Computed values

Compound  Symmetry  Case  Functional  Remark  Result
amorphous In-Ga-Zn oxide (In:Ga:Zn = 2:3:1)  -  O atom (bonded to 1 In, 1 Ga and 1 Zn at 1.91 to 2.13 Å), defect-free, quenched sample 3  r2SCAN with semicore states  such values missed their lab check; a learned potential made the glass  nuclear quadrupole coupling constant C_Q of ¹⁷O 4.19 MHz
fluorinated β-Ga₂O₃(010) surface carrying 2.9 terminal plus 8.7 bridging F per nm²  -  surface F atom (bonded to Ga, and to Hf of the adsorbate; 0.3 Å below the adsorbate-free surface's top heavy atom; one of 3 alike) beside reacted HfCl4 (split into Cl3Hf (on F and Ga) and Cl (on Ga)), adsorbate coverage of 0.73 per nm²  r2SCAN ΔSCF on r2SCAN+rVV10 geometries  its lab check passed, but had no case like this; the surface is metastable, as it has a lower form; other products may be lower  F 1s core-level binding energy (CLBE, from the surface's pre-adsorption vacuum level, aligned to one measured peak) 692.42 eV
substrate-free ZrO₂ film with a thickness of 6 cation layers, cut parallel to the (111) plane of the polar Pca21 crystal  -  polar axis c, with 1 × (OH⁻ added on the positive face and H⁺ added on the negative face), doped with 1 Si for Zr per 46 Å² cell, dopants in the outermost cation layer at the polarization's positive face  r2SCAN on r2SCAN+rVV10 geometries  not checked against measurements; sensitive to the arrangement of H  dopant-induced shift in the vacuum-level step ΔE_vac (P+ surface minus P− surface) 0.28 eV
amorphous In-Ga-Zn oxide (In:Ga:Zn = 2:1:2)  -  O atom (neighbours Ga at 1.91 Å (which has 4 O), Zn at 2.02 Å (4 O), Zn at 2.15 Å (4 O), In at 2.18 Å (5 O); 2.38 Å from the defect) at an O vacancy (charge +2; the missing O was bonded to 1 In, 1 Ga and 2 Zn; nearest metals Ga at 2.1 Å, Zn at 2.4 Å, In at 2.6 Å, Zn at 2.8 Å and In at 3.1 Å)  r2SCAN  not checked against measurements; a learned potential made the glass; includes a lasting rearrangement of the glass; without the cell's charged background, about 0.2 eV higher per unit of positive charge; with the core hole its sign may differ  initial-state O 1s binding energy relative to the average for oxygen in the defect-free film 1.15 eV; initial-state O 1s core-level binding energy shift relative to the same atom in the defect-free structure 0.82 eV
Mo  Im3̄m  C_i–Cl_Mo defect pair, 108-site supercell, pair distance 2.39 Å, no shared host neighbors, C coordinated to 5 Mo  PBEsol on rescaled r2SCAN geometries  not checked against measurements; the interaction reaches far, so further shells and periodic images may matter  binding energy of the complex (positive if association is favoured) 0.855 eV
monoclinic HfO2  P21/c  W on Hf's site next to interstitial H, net spin 2 μB at charge -1 and 1 μB at charge -2, in a metastable form at charge -1  HSE06  the host also self-traps holes; such values missed their lab check  emission linewidth at 0 K for hole capture by the -2 charge state 0.50 eV
luzonite Ga₀.₇₅Al₀.₂₅As  -  Ta substituting for Ga (Ta_Ga), ordered alloy  HSE06  spin-orbit coupling matters here, and is left out; less sure for a partly filled d or f shell; a charge may not be stable  (+2/+1) double donor level above the valence band 0.19 eV; (+2/+1) double donor level below the conduction band 1.48 eV
Ti2AlN  P63/mmc  MAX-phase structure, in tension along [10-10], other stresses relaxed  r2SCAN  -  dilatation at 30% applied strain in tension 17.1 %